{"compound": "Ge-I", "system": "Sr(Ge), charge -2, Sr relaxed off the site, like an interstitial beside a vacancy", "method": "DFT-r2SCAN", "d(Sr–Ge) for the 3 closest Ge neighboring Sr or its starting site [Å]": 2.94, "Sr–Ge distance (4th nearest Ge among the neighbors of Sr and of its original site) [Å]": 2.99}